| Compound | Space group | Method | Result |
|---|---|---|---|
| tetragonal Ti2Co5GaB2 | P4/mbm, tetragonal | r²SCAN | 3d orbital population per Ti atom (occupied states) 2.8; band center ε_3d − E_F of occupied Ti states -2.70 eV; 3d orbital population per Co atom (occupied states) 7.9; band center ε_3d − E_F of occupied Co states -2.46 eV; 4s orbital population per Ga atom (occupied states) 1.2; band center ε_4s − E_F of occupied Ga states -7.74 eV |
| orthorhombic Zr2Tc | Cmcm, orthorhombic | r²SCAN | 4d orbital population per Zr atom (occupied states) 3.0; band center ε_4d − E_F of occupied Zr states -1.80 eV; 4d orbital population per Tc atom (occupied states) 6.3; band center ε_4d − E_F of occupied Tc states -1.85 eV |
| Pt3Cu3Zn2 | Pmmm | r²SCAN | 5d orbital population per Pt atom (occupied states) 9.3; band center ε_5d − E_F of occupied Pt states -3.22 eV; 3d orbital population per Cu atom (occupied states) 9.8; band center ε_3d − E_F of occupied Cu states -2.63 eV; 3d orbital population per Zn atom (occupied states) 10; band center ε_3d − E_F of occupied Zn states -7.29 eV |
| MgPd4Ag3 | I4/mmm | r²SCAN | 4d orbital population per Pd atom (occupied states) 9.6; band center ε_4d − E_F of occupied Pd states -2.11 eV; 4d orbital population per Ag atom (occupied states) 9.8; band center ε_4d − E_F of occupied Ag states -4.36 eV |
| DyPdZn | P-62m | r²SCAN | 5d orbital population per Dy atom (occupied states) 2.3; band center ε_5d − E_F of occupied Dy states -2.44 eV; 4d orbital population per Pd atom (occupied states) 9.4; band center ε_4d − E_F of occupied Pd states -3.59 eV; 3d orbital population per Zn atom (occupied states) 10; band center ε_3d − E_F of occupied Zn states -7.30 eV |
| tetragonal Pd6AuBi | P4/mmm, tetragonal | r²SCAN | 4d orbital population per Pd atom (occupied states) 9.4; band center ε_4d − E_F of occupied Pd states -2.35 eV; 5d orbital population per Au atom (occupied states) 9.7; band center ε_5d − E_F of occupied Au states -4.01 eV; 6s orbital population per Bi atom (occupied states) 1.7; band center ε_6s − E_F of occupied Bi states -11.19 eV |
| tetragonal BaLaScO4 | I4mm, tetragonal | r²SCAN | 3d orbital population per Sc atom (occupied states) 1.2; centroid of the occupied Sc 3d PDOS (E_VBM = 0) -2.33 eV; 2p orbital population per O atom (occupied states) 5.0; centroid of the occupied O 2p PDOS (E_VBM = 0) -1.51 eV |
| Mn2IBr2F | P3m1 | r2SCAN+U+rVV10 | 2p orbital population per F atom (occupied states) 5.8; centroid of the occupied F 2p PDOS (E_VBM = 0) -4.20 eV |
| orthorhombic Pr2Pt3Si5 | Ibam, orthorhombic | r²SCAN | 5d orbital population per Pr atom (occupied states) 2.4; band center ε_5d − E_F of occupied Pr states -3.24 eV; 5d orbital population per Pt atom (occupied states) 8.9; band center ε_5d − E_F of occupied Pt states -4.78 eV; 3p orbital population per Si atom (occupied states) 2.8; band center ε_3p − E_F of occupied Si states -4.37 eV |
| monoclinic Y2Rh2Si | C2/c, monoclinic | r²SCAN | 4d orbital population per Y atom (occupied states) 1.9; band center ε_4d − E_F of occupied Y states -2.54 eV; 4d orbital population per Rh atom (occupied states) 8.4; band center ε_4d − E_F of occupied Rh states -2.82 eV; 3p orbital population per Si atom (occupied states) 2.9; band center ε_3p − E_F of occupied Si states -3.54 eV |
| tetragonal LaNdCu2O2Te2 | P4mm, tetragonal | r²SCAN | 3d orbital population per Cu atom (occupied states) 9.9; centroid of the occupied Cu 3d PDOS (E_VBM = 0) -2.46 eV; 2p orbital population per O atom (occupied states) 4.8; centroid of the occupied O 2p PDOS (E_VBM = 0) -4.15 eV; 5s orbital population per Te atom (occupied states) 1.7; centroid of the occupied Te 5s PDOS (E_VBM = 0) -11.82 eV |
| RbBiSiS4 | P21/c | r2SCAN+rVV10 | 4p orbital population per Rb atom (occupied states) 6.0; centroid of the occupied Rb 4p PDOS (E_VBM = 0) -9.94 eV; 6s orbital population per Bi atom (occupied states) 2.0; centroid of the occupied Bi 6s PDOS (E_VBM = 0) -9.49 eV; 6p orbital population per Bi atom (occupied states) 2.1; 3p orbital population per Si atom (occupied states) 2.2 |
| trigonal CsTlSeO3 | P-3m1, trigonal | r²SCAN | 4p orbital population per Se atom (occupied states) 2.2; centroid of the occupied Se 4p PDOS (E_VBM = 0) -4.89 eV; 2p orbital population per O atom (occupied states) 4.9; centroid of the occupied O 2p PDOS (E_VBM = 0) -2.57 eV |
| tetragonal ScRuZn | I4mm, tetragonal | r²SCAN | 3d orbital population per Sc atom (occupied states) 1.9; band center ε_3d − E_F of occupied Sc states -2.06 eV; 4d orbital population per Ru atom (occupied states) 7.7; band center ε_4d − E_F of occupied Ru states -1.97 eV; 3d orbital population per Zn atom (occupied states) 9.9; band center ε_3d − E_F of occupied Zn states -7.24 eV |
| rhombohedral Pb2NiPdO6 | R3, rhombohedral | r2SCAN+U | 4d orbital population per Pd atom (occupied states) 7.9; centroid of the occupied Pd 4d PDOS (E_VBM = 0) -4.46 eV; 2p orbital population per O atom (occupied states) 4.9; centroid of the occupied O 2p PDOS (E_VBM = 0) -3.64 eV |
| monoclinic Ni2V8O15 | C2/c, monoclinic | r2SCAN+U | 3d orbital population per Ni atom (occupied states) 8.2; band center ε_3d − E_F of occupied Ni states -4.02 eV; 3d orbital population per V atom (occupied states) 3.1; band center ε_3d − E_F of occupied V states -3.11 eV; 2p orbital population per O atom (occupied states) 5.0; band center ε_2p − E_F of occupied O states -4.86 eV |
| tetragonal LaInGe2 | P42mc, tetragonal | r²SCAN | 5d orbital population per La atom (occupied states) 2.2; band center ε_5d − E_F of occupied La states -2.60 eV; 4f orbital population per La atom (occupied states) 0.2; band center ε_4f − E_F of occupied La states -1.56 eV; 5s orbital population per In atom (occupied states) 1.2; band center ε_5s − E_F of occupied In states -5.01 eV |
| C9H11NOS | P-1 | r2SCAN+rVV10 | 2p orbital population per C atom (occupied states) 2.8; centroid of the occupied C 2p PDOS (E_VBM = 0) -4.33 eV; 1s orbital population per H atom (occupied states) 0.7; centroid of the occupied H 1s PDOS (E_VBM = 0) -4.53 eV; 2p orbital population per O atom (occupied states) 4.6; centroid of the occupied O 2p PDOS (E_VBM = 0) -3.28 eV |
| tetragonal Sc2Zr2SbAs | I4mm, tetragonal | r²SCAN | 3d orbital population per Sc atom (occupied states) 1.9; band center ε_3d − E_F of occupied Sc states -1.74 eV; 4d orbital population per Zr atom (occupied states) 3.3; band center ε_4d − E_F of occupied Zr states -1.75 eV; 5s orbital population per Sb atom (occupied states) 1.5; band center ε_5s − E_F of occupied Sb states -10.23 eV |
| orthorhombic Zr2CoP | Amm2, orthorhombic | r²SCAN | 4d orbital population per Zr atom (occupied states) 3.1; band center ε_4d − E_F of occupied Zr states -2.40 eV; 3d orbital population per Co atom (occupied states) 7.8; band center ε_3d − E_F of occupied Co states -2.33 eV; 3p orbital population per P atom (occupied states) 3.8; band center ε_3p − E_F of occupied P states -4.52 eV |
| tetragonal Hf2Ru3Ga | P4/mmm, tetragonal | r²SCAN | 5d orbital population per Hf atom (occupied states) 2.8; band center ε_5d − E_F of occupied Hf states -2.67 eV; 4d orbital population per Ru atom (occupied states) 7.4; band center ε_4d − E_F of occupied Ru states -2.25 eV; 4s orbital population per Ga atom (occupied states) 1.0; band center ε_4s − E_F of occupied Ga states -7.21 eV |
| KCaAsCl6 | P312 | r2SCAN+rVV10 | 3p orbital population per K atom (occupied states) 6.0; centroid of the occupied K 3p PDOS (E_VBM = 0) -11.67 eV; 4s orbital population per As atom (occupied states) 2.0; centroid of the occupied As 4s PDOS (E_VBM = 0) -8.83 eV; 4p orbital population per As atom (occupied states) 2.2; 3p orbital population per Cl atom (occupied states) 5.5 |
| monoclinic Cu2InGaTe2Se2 | C2, monoclinic | r2SCAN+rVV10 | 3d orbital population per Cu atom (occupied states) 9.8; centroid of the occupied Cu 3d PDOS (E_VBM = 0) -2.13 eV; 5s orbital population per In atom (occupied states) 1.1; centroid of the occupied In 5s PDOS (E_VBM = 0) -6.56 eV; 5p orbital population per In atom (occupied states) 1.6; 4s orbital population per Ga atom (occupied states) 1.1 |
| orthorhombic Ba5PdAu2N | Cmc21, orthorhombic | r²SCAN | 2p orbital population per N atom (occupied states) 4.7; band center ε_2p − E_F of occupied N states -1.71 eV |
| cubic MnCo10B3 | Fm-3m, cubic | r²SCAN | 3d orbital population per Mn atom (occupied states) 5.7; band center ε_3d − E_F of occupied Mn states -2.34 eV; 3d orbital population per Co atom (occupied states) 7.8; band center ε_3d − E_F of occupied Co states -2.70 eV; 2p orbital population per B atom (occupied states) 2.9; band center ε_2p − E_F of occupied B states -4.76 eV |
| orthorhombic LiNbO3 | Pnma, orthorhombic | r²SCAN | 4d orbital population per Nb atom (occupied states) 2.5; centroid of the occupied Nb 4d PDOS (E_VBM = 0) -3.40 eV; 2p orbital population per O atom (occupied states) 4.9; centroid of the occupied O 2p PDOS (E_VBM = 0) -1.90 eV |
| monoclinic Y4Al5Si2 | P2/m, monoclinic | r²SCAN | 4d orbital population per Y atom (occupied states) 2.2; band center ε_4d − E_F of occupied Y states -1.89 eV; 3p orbital population per Al atom (occupied states) 2.2; band center ε_3p − E_F of occupied Al states -2.54 eV; 3p orbital population per Si atom (occupied states) 3.0; band center ε_3p − E_F of occupied Si states -3.40 eV |
| rhombohedral Sc4MgIr2Zn | R-3m, rhombohedral | r²SCAN | 3d orbital population per Sc atom (occupied states) 2.0; band center ε_3d − E_F of occupied Sc states -2.11 eV; 5d orbital population per Ir atom (occupied states) 8.1; band center ε_5d − E_F of occupied Ir states -2.81 eV; 3d orbital population per Zn atom (occupied states) 9.9; band center ε_3d − E_F of occupied Zn states -7.45 eV |
| orthorhombic Ba3GeSe4 | Pmn21, orthorhombic | r2SCAN+rVV10 | 5p orbital population per Ba atom (occupied states) 6.0; centroid of the occupied Ba 5p PDOS (E_VBM = 0) -12.25 eV; 4s orbital population per Ge atom (occupied states) 1.8; centroid of the occupied Ge 4s PDOS (E_VBM = 0) -6.25 eV; 4p orbital population per Ge atom (occupied states) 2.0; 4p orbital population per Se atom (occupied states) 5.2 |
| monoclinic AgBiF5 | C2/c, monoclinic | r²SCAN | 4d orbital population per Ag atom (occupied states) 9.3; centroid of the occupied Ag 4d PDOS (E_VBM = 0) -2.47 eV; 6s orbital population per Bi atom (occupied states) 1.8; centroid of the occupied Bi 6s PDOS (E_VBM = 0) -7.69 eV; 6p orbital population per Bi atom (occupied states) 0.9; centroid of the occupied Bi 6p PDOS (E_VBM = 0) -4.62 eV |
| Ra3Ga3NbSi2O14 | P321 | r²SCAN | 3p orbital population per Si atom (occupied states) 0.9; centroid of the occupied Si 3p PDOS (E_VBM = 0) -3.72 eV; 2p orbital population per O atom (occupied states) 5.1; centroid of the occupied O 2p PDOS (E_VBM = 0) -2.00 eV |
| monoclinic BaInAl | C2/m, monoclinic | r²SCAN | 5p orbital population per Ba atom (occupied states) 5.9; band center ε_5p − E_F of occupied Ba states -14.19 eV; 5s orbital population per In atom (occupied states) 1.2; band center ε_5s − E_F of occupied In states -5.78 eV; 5p orbital population per In atom (occupied states) 2.5; band center ε_5p − E_F of occupied In states -2.36 eV |